Calculations on CHCHCCH/NiSi(010) (Ni/Si-terminated, axis convention b < a < c) with optB88-vdW//rev-vdW-DF2 (remark: the same calculation in rev-vdW-DF2 missed its lab check) yield a ΔE_form (ref. CH4(g) and H2(g)) of 3.96 eV.
With HSE06 + Boltzmann transport with a constant relaxation time, we obtain for SrAu3Al2 [No. 62] (r²SCAN geometry, b < c < a setting) (remark: the same calculation in r2SCAN missed its lab check on Hall coefficients for a constant mean free path; a component's sign depends on the scattering that is assumed) an ordinary Hall effect (OHE) coefficient in a weak a-axis magnetic field at 295 K (negative for electrons) of 1.48 ×10⁻¹⁰ m³/C, an ordinary RH (B ∥ b, B → 0, 295 K) of -4.49 ×10⁻¹⁰ m³/C, a low-field ordinary Hall coefficient RH at 295 K for B ∥ c of -2.75 ×10⁻¹⁰ m³/C and an ordinary ⟨RH⟩ (295 K, B → 0, orientation average) of -1.92 ×10⁻¹⁰ m³/C.